DFT results

We ran r2SCAN+U on trigonal Sr3Mn2RhO9 (P-3m1, trigonal) and found that its bulk modulus is 160 GPa. When cubic ZrCoNiSn (F-43m, cubic) is calculated with r2SCAN, the bulk modulus is 151 GPa. We ran r2SCAN on CaAu2GaAl (P4/nmm) and found that its bulk modulus is 88 GPa. We ran r2SCAN on tetragonal Sc5CN4 (I4/m, tetragonal) and found that its bulk modulus is 201 GPa. When tetragonal Ni2RhAl3 (P4/mmm, tetragonal) is calculated with r2SCAN, the bulk modulus is 189 GPa. We ran r2SCAN on Pd5AgP (P4/mmm) and found that its bulk modulus is 165 GPa. When orthorhombic Sc5HfAl2 (Pbam, orthorhombic) is calculated with r2SCAN, the bulk modulus is 70 GPa. When monoclinic KTaS4 (C2/c, monoclinic) is calculated with r2SCAN+rVV10, the bulk modulus is 19 GPa. When BaLaSn2 (Cmcm) is calculated with r2SCAN, the bulk modulus is 40 GPa. We ran r2SCAN on rhombohedral La2PtAl3 (R-3m, rhombohedral) and found that its bulk modulus is 88 GPa. We ran r2SCAN on tetragonal BaPdCuSb2 (P4/nmm, tetragonal) and found that its bulk modulus is 70 GPa. We ran r2SCAN on triclinic Bi6Ti3WO18 (P1, triclinic) and found that its bulk modulus is 72 GPa. When triclinic C12H8CoN8 (P-1, triclinic) is calculated with r2SCAN+rVV10, the bulk modulus is 17 GPa. When hexagonal YbPdIn (P-62m, hexagonal) is calculated with r2SCAN, the bulk modulus is 79 GPa. We ran r2SCAN+rVV10 on orthorhombic BaCl2 (Pnma, orthorhombic) and found that its bulk modulus is 36 GPa. In the lab, BaCl2 (Pnma) shows a bulk modulus of 47.2 GPa. When hexagonal Hf4InC2P (P-6m2, hexagonal) is calculated with r2SCAN, the bulk modulus is 157 GPa.